compound  space group  system  functional  ionization energy [eV]
Ga2AsSb (11-20)  P3m1  10.6 Å film  HSE06+D4  5.1